Simulation summary

crystal; space group; theory; remark; magnetic moment [μ_B/atom]
CsCrAs; P4/nmm; r²SCAN+rVV10; -; 0.00
YPd2; Imma; GGA-PBE; -; 0.00
Cs2MnF6; Fm-3m; r²SCAN+rVV10; the magnetic order is undecided; 0.33
Rb2NaCrCl6; Fm-3m; r²SCAN+U+rVV10; -; 0.00
alpha-WC; -; GGA-PBE; -; 0.00
CoMnO(PO4); C2/c; r²SCAN; -; 0.00
CsLi5O3; Pmma; GGA-PBE; -; 0.00
BaAlSn; P6_3/mmc; r²SCAN; -; 0.00
N2S4O4; P1; PBE+D3; -; 0.00
Gd2Pt2BiSb; P-4m2; r²SCAN; -; 0.00
Na2LiAs; F-43m; r²SCAN+rVV10; -; 0.00
BaCrPa2N5; Immm; r²SCAN; -; 0.00